Computed values

[DFT (PBEsol)] AgAl5 [C2/m], (100) surface, 21.0 Å film: work function = 4.10 eV